ScInN2 in P1, Hf substituting for Sc (site 3 of 3), 1 in 6 by HSE06 → calculated widest gap near the Fermi level 2.436 eV, calculated gap between filled and empty levels 0.000 eV
monoclinic CaO₅V₂ in P2₁/m, #11, Ca-site Ir, 1 out of 4 by GW (G₀W₀@HSE06) → calculated widest gap near the Fermi level 1.602 eV, calculated gap between filled and empty levels 1.602 eV
tetragonal AlN (aluminum nitride) in P4₂/mnm, #136, Al-site In, 1 out of 32 by HSE06 → calculated widest gap near the Fermi level 4.925 eV, calculated gap between filled and empty levels 4.925 eV; vs measured: undoped AlN (adamantine, P63mc): band gap = 6.2 eV (300 K)
monoclinic AsS₂Sb₂ in C2/m, #12 by HSE06+D3(BJ) → calculated widest gap near the Fermi level 0.336 eV, calculated gap between filled and empty levels 0.336 eV
trigonal ZnS (zinc sulfide) in P3m1, #156, S-site Bi (site 7 of 8), 1 out of 24 by HSE06 (remark: doubtful: a missing or small moment may come from starting with too little spin, or none) → calculated widest gap near the Fermi level 1.804 eV, net spin moment of the cell 0.000 μB, largest spin moment on one atom 0.000 μB; vs measured: undoped ZnS (β, zincblende, F-43m): band gap = 3.84 eV
orthorhombic LaPSe in Pnma, #62, neutral P-site vacancy, simulation box of 24 atoms by B3LYP → calculated widest gap near the Fermi level 0.831 eV, calculated gap between filled and empty levels 0.831 eV, net spin moment of the cell 0.997 μB, largest spin moment on one atom 0.118 μB
tetragonal AsIn₄N₂P in P4̄2m, #111, neutral As-site vacancy, simulation box of 32 atoms by HSE06 → calculated widest gap near the Fermi level 0.252 eV, calculated gap between filled and empty levels 0.000 eV
monoclinic In₃S₆Sb in P2₁/m, #11, Sb-site Si, 1 out of 4 by B3LYP → calculated widest gap near the Fermi level 1.608 eV, calculated gap between filled and empty levels 1.608 eV, net spin moment of the cell 1 μB, largest spin moment on one atom 0.269 μB
rhombohedral CdCsN₃O₆ in R3, #146, neutral N-site vacancy, simulation box of 33 atoms by GW (G₀W₀@r2SCAN) → calculated widest gap near the Fermi level 4.086 eV, calculated gap between filled and empty levels 4.086 eV
orthorhombic InMg₂N₄Sb in Pmn2₁, #31, Mg-site Ag, 1 out of 16 by HSE06 (remark: doubtful: the cell isn't fully relaxed) → calculated widest gap near the Fermi level 0.931 eV, calculated gap between filled and empty levels 0.931 eV, net spin moment of the cell 1 μB, largest spin moment on one atom 0.321 μB
tetragonal At₂Zn in I4̄2d, #122, neutral At antisite on the Zn site, simulation box of 30 atoms by HSE06 → calculated widest gap near the Fermi level 1.303 eV, calculated gap between filled and empty levels 1.297 eV, net spin moment of the cell 3 μB, largest spin moment on one atom 1.063 μB
monoclinic GaInSSe in C2/m, #12, S-site As, 1 out of 6 by DD-RSH-CAM → calculated widest gap near the Fermi level 1.304 eV, calculated gap between filled and empty levels 0.000 eV